Simulation summary

Within DFT (r2SCAN), ZrTiGe (space group P-62m) is found to have an E_f of -0.8 eV per atom. Se substituting for Sb (next to 1 Ga and 3 In) in In2Ga4AlSb7 (space group Imm2) (1 in 14) was studied in r²SCAN+SOC (remark: doubtful: it includes the strain energy of another functional's geometry), where its substitution energy equals -0.2 eV.